HSE06+D3(BJ) run on SnS2 [R-3m, No. 166], at 4 GPa finished: theoretical energy band gap = 1.93 eV; vs expt.: SnS2 (P-3m1) at ambient pressure: band gap = 2.31 eV